Simulation summary

PET-OMAD-S (machine-learned potential) predicts that Al2GaIn2P2As3 in Pm has a volume per atom of 24 Å³/atom.

WC predicts that the (110) surface of rock-salt NaCl in Fm-3m (7.9 Å film) has an ionisation energy of 6.3 eV. Experimentally, NaCl (Fm-3m) has an ionisation energy of 8.54 eV (photoelectric threshold).

PBEsol gives a thin film exposing the (001) face of YSb (about 12 Å thick, with La for the outermost Y) a mean nearest-neighbour distance of 3.060 Å, a thickness t measured between outermost atomic centres of 9.509 Å and a first-neighbor distance from a substitutional site to the film's host atoms of 3.063 Å.

WC predicts that BeZn in R-3m has a density of states within about 0.4 eV of the Fermi energy of 0.187 states/eV per atom.

PBEsol gives the (101) surface plane of BiY2O2 in I4/mmm (7.4 Å film) an E_surf of 1.0 J m-2.

HSE06@PBE predicts that the (001) surface plane of NbYO4 in P2/c (10.5 Å film) has a conduction band minimum below the vacuum level of 2.9 eV.

PBE gives neutral Rb_i in LuRbOS in R3m (28-atom cell, from the pure elements) an energy of formation of 4.6 eV.

rev-vdW-DF2 predicts that AlCuSe2 in Amm2 has an E_f of -0.4 eV atom⁻¹.

PBEsol gives NiPtGe2 in P21/c a density of states within about 0.4 eV of the Fermi energy of 0.298 states/eV per atom.

SevenNet-l3i5+D3(BJ) (machine-learned potential) gives ZrHf3N4Cl4 in Cm a volume per atom of 17 Å³/atom.

PBEsol predicts that the (100) surface of In3P2Sb in I-4m2 (4.3 Å film) has a mean nearest-neighbour distance of 2.536 Å, a separation of the film's two opposite outermost atomic planes of 4.756 Å and a shortest nearest-neighbor distance of 2.474 Å.

PBE predicts that Al2Ga2N2AsP in P2 has a volume per atom of 16 Å³/atom.